Computed values

We ran LDA on Hf2ZrTiS8 (P-42m, #111) (at 10 GPa) and found that its change in volume is -7.269 %. We ran LDA on In2GaSe3 (C2/m, #12) (-1.5% biaxial strain in the (001) plane) and found that its energy relative to the unstrained cell is 2.245 meV/atom and its mean in-plane stress, positive in tension is -0.984 GPa. We ran LDA on Bi2SbS3 (P-3m1) (at 1 GPa) (remark: doubtful) and found that its density of states at the Fermi level is 0.510 states/eV per atom. When IrCuAl4 (P4/mmm, #123) is calculated with PBE, the volume is 17.1 Å³/atom.